At the DFT (r2SCAN) level, hexagonal InZr3N2 (#194) shows a smallest cell that fits diamond(001) within 2% of 101 Å².